{"formula": "LaYMn2Al6 intermetallic", "sg": "Fm-3m", "xc": "PET-OMat-S (machine-learned potential)", "bulk modulus K [GPa]": 83}